Computed values

compound, symmetry, functional, result
HfTaV₂Ge₂, P4mm, r2SCAN, resistivity times mean free path along worst axis 29.7 ×10⁻¹⁶ Ω m²
Hf4Zr4In3, Immm, r2SCAN, resistivity times mean free path along worst axis 83.4 ×10⁻¹⁶ Ω m²
Ir₃Pt, P4/mmm, r2SCAN, resistivity times mean free path along worst axis 6.37 ×10⁻¹⁶ Ω m²
Y₃Cu₂Zn₄, C2/m, r2SCAN, resistivity times mean free path along worst axis 12.8 ×10⁻¹⁶ Ω m²
uranium dibismuthide, P4/nmm, r²SCAN+rVV10, resistivity times mean free path along worst axis 91.2 ×10⁻¹⁶ Ω m²
LaAuAl₃, I4mm, r2SCAN, resistivity times mean free path along worst axis 23.4 ×10⁻¹⁶ Ω m²
LiLa₂Ge₄Si₂, Cmmm, r2SCAN, resistivity times mean free path along worst axis 72.4 ×10⁻¹⁶ Ω m²
Ba5InI4, I4/m, r²SCAN+rVV10, resistivity times mean free path along worst axis 74.2 ×10⁻¹⁶ Ω m²
SrNiSn₃, I4mm, r2SCAN, resistivity times mean free path along worst axis 23.0 ×10⁻¹⁶ Ω m²
Pd₈Bi₂Se, Immm, r2SCAN, resistivity times mean free path along worst axis 34.1 ×10⁻¹⁶ Ω m²
Y₂Rh₅CuSi₂, P4/mbm, r2SCAN, resistivity times mean free path along worst axis 31.3 ×10⁻¹⁶ Ω m²
Pd₅Pt₅Au₂, P1̄, r2SCAN, resistivity times mean free path along worst axis 9.09 ×10⁻¹⁶ Ω m²; spin polarisation of current 9 %
La₂Rh₄Ga₃Ge, P4̄m2, r2SCAN, resistivity times mean free path along worst axis 36.4 ×10⁻¹⁶ Ω m²
Y₂CuAs₂, P6₃/mmc, r2SCAN, resistivity times mean free path along worst axis 42.4 ×10⁻¹⁶ Ω m²
CuMn₂O₆, P3̄1m, r²SCAN+U, resistivity times mean free path along worst axis 37.1 ×10⁻¹⁶ Ω m²; spin polarisation of current 100 %
Au3Al2, Pnma, r2SCAN, resistivity times mean free path along worst axis 25.2 ×10⁻¹⁶ Ω m²
TaCrB₃, Cmcm, r2SCAN, resistivity times mean free path along worst axis 20.2 ×10⁻¹⁶ Ω m²
LaYbAl₃O₇, P2₁, r2SCAN, resistivity times mean free path along worst axis 402 ×10⁻¹⁶ Ω m²
Mg₁₁Ni₄Ga₉, Cmmm, r2SCAN, resistivity times mean free path along worst axis 14.6 ×10⁻¹⁶ Ω m²
MgCoGe, P4/nmm, r2SCAN, resistivity times mean free path along worst axis 14.4 ×10⁻¹⁶ Ω m²
Nb₆Zn₇, R3̄m, r2SCAN, resistivity times mean free path along worst axis 37.9 ×10⁻¹⁶ Ω m²
YPdAg, I4mm, r2SCAN, resistivity times mean free path along worst axis 15.7 ×10⁻¹⁶ Ω m²
Pd₈In₂Ge, Immm, r2SCAN, resistivity times mean free path along worst axis 20.3 ×10⁻¹⁶ Ω m²
Cr₂IrN, R3m, r2SCAN, resistivity times mean free path along worst axis 43.8 ×10⁻¹⁶ Ω m²